Simulation summary

[rev-vdW-DF2] TaSn3S3Se5 (Pm): mean bond length between the Ta site and its 6 nearest neighbours = 2.533 Å
[r²SCAN+D3(BJ)] Ta2ReS3Se3 (Cm): mean bond length between the Ta site and its 6 nearest neighbours = 2.500 Å
[r²SCAN+rVV10] HfZr2TaTe8 (C2/m): mean bond length between the Ta site and its 6 nearest neighbours = 2.829 Å
[HSE06] TaO2 (tantalum(IV) oxide) (P21/c): mean bond length between the Ta site and its 6 nearest neighbours = 2.055 Å
[r²SCAN+D3(BJ)] TaHf2SSe5 (Cm): mean bond length between the Ta site and its 6 nearest neighbours = 2.584 Å